DFT results

crystal & space group & system & theory & remark & result \\
\hline
wurtzite zinc monoxide & #186 & Mo_Zn, charge +3, spin 1/2, about Cs symmetry, nucleus: O with 3 Zn at 1.95 to 1.98 Å and 1 Mo at 2.16 Å, 2.16 Å from the atom with the most spin & HSE06 & - & isotropic part of the ¹⁷O hyperfine tensor 2.47 MHz; ¹⁷O anisotropic HFCC A_aniso (A∥ = A_iso + 2A_aniso) -1.89 MHz; ∫(ρ↑ − ρ↓) dV over the atom's Voronoi cell 0.016 electrons \\
baddeleyite (zirconium(IV) oxide) & - & nearest-neighbor Va_O–Sc_Zr pair, charge 0, spin 1/2, on the O site with 3 Zr at a mean 2.09 Å, about C1 symmetry, nucleus: O with 3 Zr at 2.11 to 2.30 Å and 1 Sc at 2.22 Å, 4.44 Å from the atom with the most spin & HSE06 & - & isotropic part of the ¹⁷O hyperfine tensor -7.57 MHz; ¹⁷O anisotropic HFCC A_aniso (A∥ = A_iso + 2A_aniso) -3.69 MHz; ¹⁷O quadrupole coupling constant 0.94 MHz; EFG asymmetry parameter η 0.62; ∫(ρ↑ − ρ↓) dV over the atom's Voronoi cell 0.053 electrons; s contribution to the site's PAW-sphere spin magnetisation 0.001 electrons \\
cubic yttrium sesquioxide & - & Co_Y, charge +2, spin 3, on the Y site with 6 O at a mean 2.28 Å, about C1 symmetry, nucleus: O with 4 Y at 2.20 to 2.37 Å, 5.39 Å from the atom with the most spin & r²SCAN on HSE06 geometries & a lower, rearranged state exists; in a test radical the isotropic part was over 25% off the all-electron value & isotropic part of the ¹⁷O hyperfine tensor -2.64 MHz; ¹⁷O anisotropic HFCC A_aniso (A∥ = A_iso + 2A_aniso) -2.28 MHz \\
monoclinic HfO2 & P21/c & In on Hf's site next to In on Hf's site, charge -1, spin 1/2, about C1 symmetry, nucleus: O with 3 Hf at 2.04 to 2.15 Å, 2.74 Å from the atom with the most spin & r²SCAN on HSE06 geometries & this charge is never the stable one; in a test radical the isotropic part was over 25% off the all-electron value & isotropic part of the ¹⁷O hyperfine tensor -12.8 MHz; ¹⁷O anisotropic HFCC A_aniso (A∥ = A_iso + 2A_aniso) -11.4 MHz \\
tetragonal SrTiO3 & I4/mcm & Al on Ti's site next to a vacancy of O, charge +2, spin 1/2, on the O site with 4 Sr and 2 Ti at a mean 2.49 Å, about C1 symmetry, nucleus: O with 2 Ti at 1.93 to 2.00 Å and 3 Sr at 2.60 to 2.81 Å, 2.89 Å from the atom with the most spin, mean of 2 alike & r²SCAN on HSE06 geometries & some of the distortion may be the host's own; in a test radical the isotropic part was over 25% off the all-electron value & isotropic part of the ¹⁷O hyperfine tensor -6.65 MHz; ¹⁷O anisotropic HFCC A_aniso (A∥ = A_iso + 2A_aniso) -5.14 MHz \\
α-Al2O3 & R-3c & Ru on Al's site, charge -2, spin 1/2, about C1 symmetry, nucleus: O with 3 Al at 1.75 to 1.90 Å and 1 Ru at 2.30 Å, 2.3 Å from the atom with the most spin & r²SCAN on HSE06 geometries & this charge is never the stable one; in a test radical the isotropic part was over 25% off the all-electron value & isotropic part of the ¹⁷O hyperfine tensor -108 MHz; ¹⁷O anisotropic HFCC A_aniso (A∥ = A_iso + 2A_aniso) -13.8 MHz \\
HfSiO4 & I41/amd & P on Si's site next to Ti on Hf's site, charge -2, spin 1/2, about C1 symmetry, nucleus: O with 1 P at 1.56 Å and 1 Hf at 2.07 Å, 2.75 Å from the atom with the most spin & HSE06 & - & isotropic part of the ¹⁷O hyperfine tensor -10.3 MHz; ¹⁷O anisotropic HFCC A_aniso (A∥ = A_iso + 2A_aniso) -2.30 MHz; ¹⁷O quadrupole coupling constant -5.74 MHz; EFG asymmetry parameter η 0.12; ∫(ρ↑ − ρ↓) dV over the atom's Voronoi cell 0.016 electrons; s contribution to the site's PAW-sphere spin magnetisation 0.001 electrons \\
rock salt magnesium monoxide & - & vanadium replacing magnesium, charge +1, spin 1, about D4h symmetry, nucleus: O with 1 V at 2.08 Å and 5 Mg at 2.11 to 2.14 Å, 2.08 Å from the atom with the most spin, mean of 2 alike & PBEsol on HSE06 geometries & - & isotropic part of the ¹⁷O hyperfine tensor 1.74 MHz; ¹⁷O anisotropic HFCC A_aniso (A∥ = A_iso + 2A_aniso) 2.03 MHz; ¹⁷O quadrupole coupling constant -1.55 MHz; ∫(ρ↑ − ρ↓) dV over the atom's Voronoi cell 0.049 electrons \\